DFT results

With r2SCAN, we obtain for BiAgBa$_3$O$_6$ (R-3c, #167) a field gradient Vzz (Ag) of -7.59 ×10²¹ V/m², a field gradient's asymmetry (Ag) of 0.00, a field gradient Vzz (Ba) of -9.28 ×10²¹ V/m², a field gradient's asymmetry (Ba) of 0.35, a quadrupole coupling size (Ba) of 53.0 MHz and a highest NQR line (Ba) of 27.0 MHz.
Calculations on SnYOSe$_2$ (P4/nmm, #129) with r2SCAN+rVV10 yield a shear modulus of 28.9 GPa, a Young's modulus of 74.1 GPa, a Poisson ratio of 0.28, a density of 5.70 g/cm³, a hydrostatic bulk modulus of 50.0 GPa and a universal anisotropy index of 2.7.
Calculations on InCuPtPd (I-4m2, #119) with r2SCAN yield a permittivity at 633 nm (ε1) of -5.1 and a permittivity at 633 nm (ε2) of 16.
Calculations on Pt$_4$PdB (C2/c, #15) with r2SCAN yield a plasma frequency of 4.68 eV, a rms Fermi velocity of 4.21 ×10⁵ m/s, a resistivity times mean free path of 10.5 ×10⁻¹⁶ Ω m², a lowest plasma frequency of 4.27 eV, a highest plasma frequency of 4.97 eV and a resistivity times mean free path along best axis of 9.43 ×10⁻¹⁶ Ω m².
Calculations on Sn$_2$AgKCl$_6$ (P1, #1) with r2SCAN+rVV10 yield a nearest neighbours (Sn–Cl) of 2.54 Å, a nearest neighbours (Ag–Cl) of 2.66 Å and a nearest neighbours (K–Cl) of 3.14 Å.
With r2SCAN, we obtain for In$_4$Au$_3$Sr (P4/mmm, #123) a permittivity at 633 nm (ε1) of -7.0 and a permittivity at 633 nm (ε2) of 18.
Calculations on In$_7$Sr$_2$Ge (P-4m2, #115) with r2SCAN yield a field gradient Vzz (Sr) of 0.84 ×10²¹ V/m², a field gradient's asymmetry (Sr) of 0.80, a quadrupole coupling size (Sr) of 6.21 MHz, a highest NQR line (Sr) of 0.980 MHz, a field gradient Vzz (Ge) of -8.55 ×10²¹ V/m² and a field gradient's asymmetry (Ge) of 0.00.
With r2SCAN, we obtain for Ti4TaCo5 (P4/mmm) an absorption of a small sphere in water (400 to 700 nm) of 8.0 μm²/μm³ and an absorption of a small sphere in water (700 to 1350 nm) of 6.1 μm²/μm³.